{"compound": "Y₂Co₅B₄ (yttrium cobalt boride)", "space_group": "Fmmm", "method": "DFT-r2SCAN", "net spin moment [μB/atom]": 0.04}
{"compound": "Na₄NiO₄ (sodium nickel oxide)", "space_group": "P1̄", "method": "DFT-r2SCAN", "net spin moment [μB/atom]": 0.00}
{"compound": "K₂FeBr₄ (potassium iron bromide)", "space_group": "I4̄2m", "method": "r2SCAN+U+rVV10", "remark": "the magnetic order is undecided", "net spin moment [μB/atom]": 0.57}
{"compound": "LiB₃O₅", "space_group": "P2₁", "method": "r2SCAN+rVV10", "net spin moment [μB/atom]": 0.00}
{"compound": "beta-ReO₂", "method": "DFT-PBEsol", "net spin moment [μB/atom]": 0.00}
{"compound": "LaSeCl", "space_group": "Pnma", "method": "r2SCAN+D3", "net spin moment [μB/atom]": 0.00}
{"compound": "Na-Sr-Bi compound NaSrBi₆", "space_group": "Fm3̄m", "method": "r2SCAN+rVV10", "net spin moment [μB/atom]": 0.00}
{"compound": "antifluorite Li₂Te", "method": "r2SCAN+rVV10", "net spin moment [μB/atom]": 0.00}
{"compound": "Ba₂GeMoO₆", "space_group": "Fm3̄m", "method": "r2SCAN+U", "net spin moment [μB/atom]": 0.00}
{"compound": "CuCl (copper chloride)", "space_group": "P4₂/m", "method": "r2SCAN+rVV10", "net spin moment [μB/atom]": 0.00}
{"compound": "NaYRuH₆ (sodium yttrium ruthenium hydride)", "space_group": "F4̄3m", "method": "DFT-r2SCAN", "net spin moment [μB/atom]": 0.00}
{"compound": "BaSrSb", "space_group": "I4/mmm", "method": "r2SCAN+rVV10", "net spin moment [μB/atom]": 0.00}
{"compound": "Ir-In compound IrIn₃", "space_group": "Pnma", "method": "DFT-r2SCAN", "net spin moment [μB/atom]": 0.00}
{"compound": "Dy-Mg compound DyMg", "space_group": "Pm3̄m", "method": "DFT-PBE", "remark": "4f moments left out", "net spin moment [μB/atom]": 0.00}
{"compound": "LaOsGe", "space_group": "P4/nmm", "method": "DFT-r2SCAN", "net spin moment [μB/atom]": 0.00}
{"compound": "Rb₂YBiS₄ (rubidium yttrium bismuth sulfide)", "space_group": "R3̄m", "method": "r2SCAN+rVV10", "net spin moment [μB/atom]": 0.00}
{"compound": "EuIBr", "space_group": "Pnma", "method": "r2SCAN+rVV10", "net spin moment [μB/atom]": 2.33}
{"compound": "LiRhAl2", "space_group": "Fm-3m", "method": "DFT-PBE", "net spin moment [μB/atom]": 0.00}
{"compound": "MoO₃H₃", "space_group": "R3c", "method": "r2SCAN+U+rVV10", "net spin moment [μB/atom]": 0.00}
{"compound": "BaMo₃Te₃ (barium molybdenum telluride)", "space_group": "P6₃/m", "method": "DFT-r2SCAN", "net spin moment [μB/atom]": 0.00}
{"compound": "Li₂NbCoAs₂ (lithium niobium cobalt arsenide)", "space_group": "P4̄m2", "method": "DFT-r2SCAN", "net spin moment [μB/atom]": 0.00}
{"compound": "Y-Zr-Cu-Al compound YZrCu₂Al", "space_group": "P4₂/mnm", "method": "DFT-r2SCAN", "net spin moment [μB/atom]": 0.00}
{"compound": "Zr2FeOs3", "space_group": "P63/mmc", "method": "DFT-PBE", "net spin moment [μB/atom]": 0.00}
{"compound": "CaRh6SbAs3", "space_group": "P-6m2", "method": "DFT-PBEsol", "net spin moment [μB/atom]": 0.00}
{"compound": "Cd₂AuGaO₄ (cadmium gold gallium oxide)", "space_group": "P3̄m1", "method": "DFT-r2SCAN", "net spin moment [μB/atom]": 0.02}
{"compound": "TiV₆Ge₆ (titanium vanadium germanide)", "space_group": "P6/mmm", "method": "DFT-r2SCAN", "net spin moment [μB/atom]": 0.00}
{"compound": "LaLiTeF₂", "space_group": "R3m", "method": "DFT-HSE06", "net spin moment [μB/atom]": 0.00}
{"compound": "CeBC8", "space_group": "C2/m", "method": "DFT-PBE", "net spin moment [μB/atom]": 0.00}
{"compound": "BaAu₂Te₂ (barium gold telluride)", "space_group": "Pnma", "method": "r2SCAN+rVV10", "net spin moment [μB/atom]": 0.00}
{"compound": "Hf₂CCl₂", "space_group": "P3̄m1", "method": "HSE06+D3", "net spin moment [μB/atom]": 0.00}
{"compound": "Mg₅Ir₂O₁₁B₂", "space_group": "C2/m", "method": "DFT-r2SCAN", "net spin moment [μB/atom]": 0.00}
{"compound": "Mn₅GaO₈ (manganese gallium oxide)", "space_group": "I4̄m2", "method": "DFT-r2SCAN", "remark": "the magnetic order is undecided", "net spin moment [μB/atom]": 0.00}